With LAK on r2SCAN geometries, we obtain for an O atom (bonded to 3 In and 1 Zn; 3.18 Å from the defect) at interstitial H (charge -1; as H on metal; nearest metals Zn at 1.6 Å, Zn at 1.9 Å, Zn at 2.1 Å, Zn at 2.3 Å and Zn at 3.0 Å) in a-InGaZnO (In:Ga:Zn = 2:1:3) (remark: such values missed their lab check; a learned potential made the glass; usually not the lowest form at this charge) a quadrupole coupling C_Q of ¹⁷O of 3.19 MHz. With HSE06-D3//r2SCAN+rVV10, we obtain for HI adsorbed on Si(111), with one H on each top Si atom (coverage 0.87 per nm², intact) (remark: not checked against measurements) an adsorption energy (negative if bound) of -0.23 eV. With a collision-limit estimate on PBE0-D3(BJ), we obtain for the gas-phase reaction Ti(MeCp)(NEt2)3 → Ti(MeCp)(NEt2)2 + NEt2 (remark: not checked against measurements) a log10 of an upper bound on the high-pressure rate constant in s⁻¹ (200 °C) of -5.0, a log10 of an upper bound on the high-pressure rate constant in s⁻¹ (300 °C) of -0.4 and a log10 of an upper bound on the high-pressure rate constant in s⁻¹ (400 °C) of 2.8. Calculations on the CH(ads) layer on hex-MoSi2(10-11) (Si-term.) (1.07 nm² cell) with optB88-vdW//rev-vdW-DF2 (remark: not checked against measurements; the surface itself rearranges) yield a mean formation energy per adsorbate (7.5 per nm², against CH4(g) and H2(g)) of 1.14 eV, a mean formation energy per adsorbate (9.4 per nm², against CH4(g) and H2(g)) of 1.25 eV, a mean formation energy per adsorbate (12.2 per nm², against CH4(g) and H2(g)) of 1.43 eV and a mean formation energy per adsorbate (13.1 per nm², against CH4(g) and H2(g)) of 1.50 eV.